Calculated properties

compound, symmetry, system, functional, remark, density of states within about 0.2 eV of the Fermi level [states/eV per atom]
Ti3TaSn2, "P-3m1, no. 164", -, rVV10, -, 0.774
Zr4Zn3Al(1 1 0) surface, "P4/mmm, no. 123", t_film = 4.3 Å, LDA, -, 1.362
InGeTe3, "P21/m, no. 11", -, r2SCAN, -, 0.347
RhPt2(0 0 1) surface, "I41/amd, no. 141", t_film = 11.6 Å, LDA, -, 1.977
Sr2Pd2Bi3, -, "(100) film, ~11 Å thick, indexed on the ordered crystal's axes", LDA, -, 0.299
PtPdSi(0 1 0) surface, "Amm2, no. 38", t_film = 14.9 Å, r2SCAN, -, 0.248
Sc5Ru4In, P4/mmm, "(101) surface, 9.4 Å film", PBEsol, -, 0.872
Nb5In2(1 0 0) surface, "C2/m, no. 12", t_film = 14.9 Å, r2SCAN+SOC, -, 0.766
Ta2Te2Se, "C2/m, no. 12", -, HSE06+D3(BJ), -, 0.256
ZrPd5In4(1 1 0) surface, "P4/mmm, no. 123", t_film = 9.4 Å, r2SCAN, doubtful, 0.417
Ti2Sn3SSe9, "Cm, no. 8", "sheet, thickness 1 layer", rVV10, -, 0.200
W5Ag3(1 0 0) surface, "Immm, no. 71", t_film = 6.7 Å, HSE06, "doubtful: the cells may differ in a second way, such as a distortion that only some of them made, so their differences needn't come from the stated change", 0.477
La4HfAs5(1 0 0) surface, "I4, no. 79", t_film = 9.4 Å, HSE06, doubtful, 0.306
TiTaCN, R3m, "(11-20) surface, 7.7 Å film", HSE06, doubtful, 0.172
BaLa2Pt(11-20) surface, "R-3m, no. 166", t_film = 8.4 Å, PBEsol, -, 1.686
Zr2GaN(11-20) surface, "R3m, no. 160", t_film = 9.7 Å, LDA, -, 0.623